First-principles data

an AcPdGe2(013) slab (Immm) was studied in DFT (r2SCAN), where its work function equals 3.2 eV.